| compound | case | functional | remark | bond dissociation energy at 298 K (as an enthalpy) [kJ mol⁻¹] |
|---|---|---|---|---|
| gas-phase reaction NiCl2(NCMe) → NiCl2 + MeCN | NCMe: acetonitrile | CCSD(T)//PBE0-D3(BJ) | the program warned about an electronic state | 105.9 |